Calculated properties

Calculations on FrMnP (P4/nmm) with r2SCAN+rVV10 yield a m_e* (∥ ab) of 0.30 mₑ and a m_e* along c of 0.52 mₑ. With r2SCAN+U, we obtain for Nd2CoMnO6 (P21/c) an electron m* at 2° relative to the a–b plane normal of 1.4 mₑ, an effective electron mass in the b direction of 1.6 mₑ and an electron effective mass along a direction 2° from [100] of 2.3 mₑ. Calculations on KMnSe2 (P-1, no. 2) with r2SCAN+rVV10 yield an electron effective mass along a direction 11° from [100] of 1.2 mₑ, a conduction-band effective mass at 5° from the c axis of 5.7 mₑ and an effective mass of electrons (3° from the normal to the a–c plane) of 35 mₑ. Calculations on Na3Ca2UTe6 (C2/m, no. 12) with r2SCAN+rVV10 yield an electron effective mass along a direction 3° from [100] of 3.0 mₑ, an effective electron mass in the b direction of 4.0 mₑ and an electron m* at 3° relative to the a–b plane normal of 8.9 mₑ.